Calculated properties

| compound | case | theory | remark | ²H quadrupolar coupling constant (C_Q) [MHz] | EFG tensor asymmetry |
|---|---|---|---|---|---|
| amorphous indium gallium zinc oxide with an atomic ratio of In:Ga:Zn = 2:3:1 | H atom (of a hydroxyl; nearest O at 1.001 and 1.66 Å; its O has Zn at 2.18 Å (which has 6 O), In at 2.20 Å (3 O), In at 2.28 Å (6 O)) at interstitial H (charge -1; as a hydroxyl; nearest metals Zn at 2.2 Å, In at 2.4 Å, In at 2.6 Å, In at 2.8 Å and Ga at 3.3 Å) | HSE06 on r²SCAN geometries | such values missed their lab check, which had only other elements; a learned potential made the glass; metals trap two of the electrons, and in HSE06 such forms are almost never as stable as charge +1 | 0.195 | 0.08 |
| amorphous Ga-Zn oxide (Ga:Zn = 5:1) | H atom (of a hydroxyl; nearest O at 1.027 and 1.48 Å; its O has Ga at 1.87 Å (which has 4 O), Zn at 2.01 Å (4 O), Zn at 2.19 Å (5 O)) at interstitial H (charge -1; as a hydroxyl; nearest metals Ga at 2.4 Å, Zn at 2.5 Å, Zn at 2.5 Å, Ga at 2.6 Å and Ga at 2.7 Å) | HSE06 on r²SCAN geometries | such values missed their lab check, which had only other elements; a learned potential made the glass; metals trap two of the electrons; includes a lasting rearrangement of the glass | 0.135 | 0.05 |
| amorphous In-Zn-O with In:Zn = 1:3 | H atom (neighbours Zn at 1.70 Å (which has 3 O), Zn at 1.79 Å (4 O); nearest O at 2.50 and 2.61 Å) at an O vacancy with one H 2.4 Å away (charge -1; as H on metal; the missing O was bonded to 1 In and 3 Zn; the metals nearest to the vacant site are In at 1.7 Å, Zn at 1.8 Å, Zn at 2.0 Å, Zn at 2.3 Å and In at 3.3 Å) | DFT (r2SCAN) | such values missed their lab check, which had only other elements; a learned potential made the glass; it may ionize in a larger cell; metals trap two of the electrons, and in HSE06 such forms are almost never as stable as charge +1; the sign means little, as η is near 1 | -0.031 | 0.94 |
| amorphous In-Zn oxide (In:Zn = 2:1) | H atom (neighbours In at 1.87 Å (which has 5 O), In at 1.99 Å (5 O); nearest O at 2.45 and 2.68 Å) at an O vacancy holding two H (charge 0; as two H on metals; the missing O was bonded to 4 In; nearest metals In at 1.9 Å, In at 2.1 Å, In at 2.4 Å, In at 2.6 Å and In at 3.4 Å) | HSE06 on r²SCAN geometries | such values missed their lab check, which had only other elements; a learned potential made the glass | 0.059 | 0.15 |